Computed values

r²SCAN-D4//ωB97X-D3(BJ) predicts that the gas-phase electron-impact dissociative ionization e + CH2 → CH⁺ + H + 2e (remark: not checked against measurements) has a thermodynamic threshold (T = 0 K) of 15.64 eV.

CCSD(T)//ωB97X-D3(BJ) gives the gas-phase dissociative ionization e⁻ + BH(OiPr) → BH + OiPr⁺ (rearranged) + 2 e⁻ (remark: not checked against measurements) a thermodynamic threshold (T = 0 K) of 10.74 eV.

PBE0-D3(BJ)//ωB97X-D3(BJ) predicts that the dissociative attachment process e + BFI2 → I⁻ + BFI in the gas phase (remark: not checked against measurements) has a thermodynamic threshold (T = 0 K) of 0.42 eV.

r²SCAN-D4//ωB97X-D3(BJ) gives the gas-phase dissociative electron attachment e⁻ + BaMe2 → BaMe⁻ + CH3 (remark: not checked against measurements) a thermodynamic threshold (T = 0 K) of 1.26 eV.

ωB97M-V//ωB97X-D3(BJ) predicts that the gas-phase dissociative ionization e⁻ + NiCl2(py) → NiCl2 + pyridine⁺ + 2 e⁻ (py: pyridine) (remark: not checked against measurements) has a thermodynamic threshold (T = 0 K) of 10.50 eV.

r²SCAN-D4//ωB97X-D3(BJ) gives the gas-phase ion-pair formation e⁻ + GeMe2Br2 → GeMeBr2⁻ + CH3⁺ + e⁻ (remark: not checked against measurements) a thermodynamic threshold (T = 0 K) of 10.30 eV.

B2GP-PLYP-D3(BJ)//ωB97X-D3(BJ) gives the gas-phase dissociative electron attachment e⁻ + SnH2(SiH3) → SnH2 + SiH3⁻ (remark: not checked against measurements) a thermodynamic threshold (T = 0 K) of 0.50 eV.

B2GP-PLYP-D3(BJ)//ωB97X-D3(BJ) gives CF3⁻ formation from Sb(CF3)Cl2 by gas-phase DEA with loss of neutral SbCl2 (remark: not checked against measurements) a thermodynamic threshold (T = 0 K) of 0.54 eV.

B2GP-PLYP-D3(BJ)//ωB97X-D3(BJ) predicts that the gas-phase dissociative electron attachment e⁻ + Ti(NEtMe)2 → Ti(NEtMe) + NEtMe⁻ (remark: not checked against measurements; a ground state's spin is unsure) has a thermodynamic threshold (T = 0 K) of 3.08 eV.

r²SCAN-D4//ωB97X-D3(BJ) predicts that the gas-phase ion-pair formation e⁻ + Ir(C5Me5) → Ir⁻ + C5Me5⁺ + e⁻ (remark: not checked against measurements; a ground state's spin is unsure) has a thermodynamic threshold (T = 0 K) of 8.23 eV.

ωB97M-V//ωB97X-D3(BJ) predicts that the gas-phase dissociative ionization e⁻ + BH3(NCMe) → BH3 + MeCN⁺ + 2 e⁻ (NCMe: acetonitrile) (remark: not checked against measurements) has a thermodynamic threshold (T = 0 K) of 12.69 eV.

r²SCAN-D4//ωB97X-D3(BJ) gives the process e⁻ + FeCl(CO) → FeCl⁻ + CO (DEA, gas phase) (remark: not checked against measurements) a thermodynamic threshold (T = 0 K) of 0.46 eV.

r²SCAN-D4//ωB97X-D3(BJ) gives the process e⁻ + SiH3(OCH2CF3) → SiH3⁻ + OCH2CF3 (DEA, gas phase) (remark: not checked against measurements) a thermodynamic threshold (T = 0 K) of 3.13 eV.

B2GP-PLYP-D3(BJ)//ωB97X-D3(BJ) predicts that the electron-induced loss of a singly charged chlorine cation from gas-phase Se(SiH3)Cl leaving neutral Se(SiH3) and 2 free electrons (remark: not checked against measurements) has a thermodynamic threshold (T = 0 K) of 15.36 eV.

PBE0-D3(BJ)//ωB97X-D3(BJ) gives the gas-phase dissociative ionization e⁻ + PH2(tBu) → PH(tBu) + H⁺ + 2 e⁻ (remark: not checked against measurements) a thermodynamic threshold (T = 0 K) of 16.95 eV.

B2GP-PLYP-D3(BJ)//ωB97X-D3(BJ) gives the formation of the CHBr2⁺/H⁻ ion pair in electron collisions with free CH2Br2 molecules (remark: not checked against measurements) a thermodynamic threshold (T = 0 K) of 11.56 eV.

PBE0-D3(BJ)//ωB97X-D3(BJ) gives the gas-phase dissociative ionization e⁻ + Ge(dmamp)2 → Ge(dmamp) + dmamp⁺ (rearranged) + 2 e⁻ (dmamp: 1-dimethylamino-2-methyl-2-propoxo) (remark: not checked against measurements) a thermodynamic threshold (T = 0 K) of 8.70 eV.

B2GP-PLYP-D3(BJ)//ωB97X-D3(BJ) gives the gas-phase dissociative ionization e⁻ + HfCl(OH) → Hf(OH)⁺ + Cl + 2 e⁻ (remark: not checked against measurements; the spin-orbit correction may lower a closed shell slightly too much) a thermodynamic threshold (T = 0 K) of 11.68 eV.

ωB97M-V//ωB97X-D3(BJ) predicts that the gas-phase dissociative electron attachment e⁻ + Si(NMe2)(OMe)2 → Si(NMe2)(OMe) + OCH3⁻ (remark: not checked against measurements) has a thermodynamic threshold (T = 0 K) of 1.11 eV.

r²SCAN-D4//ωB97X-D3(BJ) gives the O-loss channel forming HfO⁻ in DEA to gaseous HfO2 (remark: not checked against measurements) a thermodynamic threshold (T = 0 K) of 5.02 eV.

ωB97M-V//ωB97X-D3(BJ) gives the gas-phase dissociative ionization e⁻ + AlH2(OH2) → AlH(OH2) + H⁺ + 2 e⁻ (remark: not checked against measurements; a structure keeps a stray imaginary mode) a thermodynamic threshold (T = 0 K) of 15.60 eV.

PBE0-D3(BJ)//ωB97X-D3(BJ) gives the gas-phase dissociative ionization e⁻ + CFI → CI + F⁺ + 2 e⁻ a thermodynamic threshold (T = 0 K) of 22.33 eV.

ωB97M-V//ωB97X-D3(BJ) predicts that OAc⁻ formation from Rh(OAc)2 by gas-phase DEA with loss of neutral Rh(OAc) (remark: not checked against measurements) has a thermodynamic threshold (T = 0 K) of 0.82 eV.

B2GP-PLYP-D3(BJ)//ωB97X-D3(BJ) predicts that the gas-phase dissociative ionization e⁻ + MoO2Cl2(py) → MoO2Cl2 + pyridine⁺ + 2 e⁻ (py: pyridine) (remark: not checked against measurements) has a thermodynamic threshold (T = 0 K) of 10.01 eV.